DFT results

Crystal & Space group & Case & Method & Remark & Near-Fermi-level density of states (DOS, window half-width ≈ 0.4 eV) [states/eV per atom] \\
\hline
AlNiRuMg & F-43m & neutral Mg-on-Ni antisite, 32-atom cell & DFT-r2SCAN & - & 0.362 \\
Mo₃NbSe₆Te₂ & P1 & As incorporated on the Te sublattice (next to 1 Mo and 2 Nb), 1 in 4 & HSE06+D3(BJ) & doubtful: the average over energy may be far from the value at the Fermi level itself, and can even change the other way & 0.186 \\
Au2In2SnSb & P-4m2 & Pb substituting for Sb, 1 in 4 & DFT-PBEsol & - & 0.419 \\
tetragonal CuSrO₂ & - & Sc incorporated on the Sr sublattice, 1 in 8 & TM & - & 0.175 \\